Computed values

At the PBEsol level, CdAl<sub>4</sub>P<sub>4</sub>S in No. 8 shows a hole mass (harmonic mean over directions) of 0.403 m_e and a median energy of the optical transitions of 4.768 eV.
At the r²SCAN+D3(BJ) level, VS<sub>2</sub>N<sub>3</sub>Cl<sub>2</sub> in No. 2 shows a hole mass (harmonic mean over directions) of 3.820 m_e.
According to HISS, Al<sub>2</sub>InAs<sub>3</sub> in No. 36 has a hole mass (harmonic mean over directions) of 0.276 m_e and an energy of mixing from InAs and AlAs in the P63mc structure of -0.421 meV/atom.
According to rVV10, InGaSe3 in Cmc21 has a hole mass (harmonic mean over directions) of 0.570 m_e, a shear modulus (Hill average) of 11.32 GPa, a Young's modulus (Hill average) of 30.64 GPa and a Poisson's ratio (Hill average) of 0.353.
At the OFR2 level, BaAl<sub>2</sub>S<sub>4</sub> (barium thioaluminate) in No. 66 shows a hole mass (harmonic mean over directions) of 0.852 m_e.
At the SCAN level, BaRa<sub>2</sub>Al<sub>3</sub>Si<sub>3</sub>H<sub>3</sub> in No. 146 shows a hole mass (harmonic mean over directions) of 1.211 m_e and a median energy of the optical transitions of 3.101 eV.
At the r²SCAN+rVV10 level, LaPtI in P-3m1 shows a hole mass (harmonic mean over directions) of 0.752 m_e.
According to r2SCAN, Ca<sub>5</sub>ZnO<sub>6</sub> in No. 12 (remark: doubtful) has a hole mass (harmonic mean over directions) of 1.251 m_e.
According to LDA, Li<sub>2</sub>AgVS<sub>3</sub>Se in No. 8 (remark: doubtful) has a hole mass (harmonic mean over directions) of 1.253 m_e.
At the PBEsol level, BaPdO<sub>3</sub> in No. 12 (remark: doubtful) shows a hole mass (harmonic mean over directions) of 2.259 m_e.
According to r²SCAN+D3(BJ), Cs<sub>2</sub>ReFBr<sub>5</sub> in No. 107 (remark: not the ground state; doubtful) has a hole mass (harmonic mean over directions) of 2.792 m_e.
According to PBEsol+D3, In<sub>2</sub>GaAl<sub>2</sub>Sb<sub>5</sub> in No. 119 has a hole mass (harmonic mean over directions) of 0.062 m_e.
According to r²SCAN+rVV10, a sheet of NiO<sub>2</sub> (nickel dioxide) in No. 186 (3L) has a hole mass (harmonic mean over directions) of 2.807 m_e.
At the PBEsol level, GaB<sub>4</sub>AsP<sub>3</sub>Sb in No. 1 shows a hole mass (harmonic mean over directions) of 0.315 m_e and an energy of mixing from GaB4P4Sb and GaB4As4Sb in the I-4 structure of 1.828 meV/atom.
At the r2SCAN level, SrLaAgSTe2 in Cmcm shows a hole mass (harmonic mean over directions) of 0.577 m_e.
At the TPSS level, Pt<sub>4</sub>Ag<sub>2</sub>SeS<sub>5</sub> in No. 8 (remark: doubtful: the gap is so narrow that the bands may be inverted) shows a hole mass (harmonic mean over directions) of 0.631 m_e.
According to r2SCAN, a sheet of Mo<sub>5</sub>S<sub>3</sub>Se<sub>7</sub> in No. 8 (1-layer-thick film) has a hole mass (harmonic mean over directions) of 0.594 m_e.
According to r2SCAN, Rb<sub>2</sub>SrSnTe<sub>4</sub> in No. 121 has a hole mass (harmonic mean over directions) of 1.272 m_e.
According to rVV10, a sheet of Bi<sub>2</sub>Se<sub>2</sub>Te in No. 160 (1-layer-thick film) has a hole mass (harmonic mean over directions) of 0.471 m_e.
According to HSE06, Cs<sub>4</sub>Bi<sub>2</sub>O<sub>5</sub> in No. 8 (remark: doubtful) has a hole mass (harmonic mean over directions) of 3.267 m_e.
At the PBEsol level, Li<sub>2</sub>PbF<sub>6</sub> (lithium hexafluoroplumbate) in No. 162 (remark: doubtful) shows a hole mass (harmonic mean over directions) of 5.757 m_e.
At the r²SCAN+D3(BJ)-ATM level, RbSnCl<sub>3</sub> (rubidium tin trichloride) in No. 11 (remark: doubtful) shows a hole mass (harmonic mean over directions) of 1.159 m_e.
At the HISS level, wurtzite aluminum arsenide in No. 186 shows a hole mass (harmonic mean over directions) of 0.327 m_e.
At the r2SCAN level, Hg<sub>2</sub>Zn<sub>8</sub>S<sub>2</sub>Te<sub>7</sub>Se in No. 5 shows a hole mass (harmonic mean over directions) of 0.226 m_e, a median energy of the optical transitions of 4.698 eV and an energy of mixing from HgZn4SSe4 and HgZn4STe4 in the I-4m2 structure of 8.381 meV/atom.